First-principles data

formula; symmetry; method; density of states within about 0.2 eV of the Fermi level [states/eV per atom]
Nb4TiC5; R-3m; r2SCAN+rVV10; 0.293